Computed values

[DFT (r2SCAN)] SrPd₂P₄ [I4/mmm, #139], (100) slab, 10.3 Å slab: density of states within about 0.2 eV of the Fermi level = 0.146 states/eV per atom
[hybrid DFT (HSE06)] LiRuO₃ [R3̄c, #167], (112̄0) slab, 5.1 Å slab: density of states within about 0.2 eV of the Fermi level = 0.274 states/eV per atom
[DFT-PBEsol] La₅Cu₄Zn [P4/mmm, #123], (101) slab, 14.1 Å slab: density of states within about 0.2 eV of the Fermi level = 0.863 states/eV per atom
[r2SCAN+rVV10] CrPd₈ [I4/mmm, #139] (remark: not the ground state): density of states within about 0.2 eV of the Fermi level = 1.475 states/eV per atom, spin polarisation near the Fermi level = 44.88 %, largest spin moment on one atom = 3.314 μB
[DFT-PBEsol] Rh₂Ge, (100)-oriented film, roughly 11 angstroms thick: density of states within about 0.2 eV of the Fermi level = 0.886 states/eV per atom
[r2SCAN+SOC] TaRuSi [Pnma, #62], (010) slab, 3.8 Å slab: density of states within about 0.2 eV of the Fermi level = 0.726 states/eV per atom
[DFT (r2SCAN)] Hf₄MoPd₃ [P4/mmm, #123], (110) slab, 4.6 Å slab: density of states within about 0.2 eV of the Fermi level = 0.992 states/eV per atom
[WC] Ru₂NiAl₃ [P4/mmm, #123], (110) slab, 8.4 Å slab: density of states within about 0.2 eV of the Fermi level = 0.741 states/eV per atom